WMo₆C₇ (Cm, No. 8), biaxially strained by +1% in the (100) plane
functional: PBE
d_max from W to its first coordination shell: 2.221 Å
out-of-plane strain ε_⊥ for the (100) orientation: -0.511 %